Formula & Space group & Case & Theory & Remark & Result & expt. \\
\hline
TaNi$_2$Si$_2$ & #139 & - & DFT (r2SCAN) & - & a-axis lattice constant 3.574 angstrom; lattice constant c 9.905 angstrom; mass density 9.308 g/cm³; mean nearest-neighbour distance 2.338 angstrom & - \\
magnetite (Fe3O4) & Fd-3m & +1.5% uniaxial strain along [001] & r²SCAN+rVV10 & - & magnetic moment 2.0 μB per atom & unstrained Fe3O4 (magnetite, Fd-3m): saturation moment per atom 0.586 μB (0 K) \\
ordered Hf$_{0.5}$Zr$_{1.5}$CAs & #156 & - & DFT (r2SCAN) & - & E$_f$ -1.2 eV/atom & - \\
Au2In2BiSb & P-4m2 & +3% biaxial strain in the (001) plane, other dimensions held & DFT-PBEsol & - & electronic density of states near the Fermi level (within about 0.2 eV) 0.384 states/eV per atom; elastic strain energy 22.24 meV/atom; average in-plane normal stress (+ tensile, − compressive) 4.332 GPa & - \\
Ti4N2PAs & P-6m2 & - & hybrid DFT (HSE06) & - & theoretical band gap 0.0 eV & - \\
NaLi2Ac3Sb3H3 & R3 & - & PBEsol+SOC & doubtful: it includes the strain energy of another functional's geometry & ΔH$_{mix}$ relative to LiAcSbH (P3m1) and NaAcSbH (P3m1) 1.570 meV/atom & - \\
V$_3$Cu$_4$ & #191 & - & hybrid DFT (HSE06) & - & electronic density of states near the Fermi level (within about 0.2 eV) 0.413 states/eV per atom & - \\
ordered SnPtS$_2$Te$_{0.5}$Se$_{1.5}$ & #8 & - & rVV10 & - & cell volume per atom 24 Å^3/atom & - \\
ordered ZnS$_{0.2}$Te$_{0.8}$ & #160 & - & PET-MAD-S 1.6 (machine-learned potential) & - & lowest Γ-point phonon frequency excluding acoustic modes (imaginary reported as negative) 32.59 cm⁻¹; directionally averaged lattice thermal conductivity κ$_L$ at 300 K 7.706 W m⁻¹ K⁻¹; in-plane (⊥ c) lattice thermal conductivity at 300 K 8.014 W m⁻¹ K⁻¹; average lattice thermal conductivity of the isotopically pure crystal at 300 K 7.882 W m⁻¹ K⁻¹ & - \\
LiCuGa$_2$Se$_4$ & #121 & with the lattice vectors of LiCuAl$_2$Se$_4$ & hybrid DFT (HSE06) & - & theoretical minimum direct band gap 1.652 eV & - \\
Bi$_2$S$_2$Se & #166 & [1-100] axis strained uniaxially by +1.6% & PET-OMat-S+D3(BJ) (machine-learned potential) & - & cell volume per atom 27 Å^3/atom & - \\
Sr$_2$GaNbO$_6$ & #225 & - & optB88-vdW & - & E$_f$ -3.1 eV/atom & - \\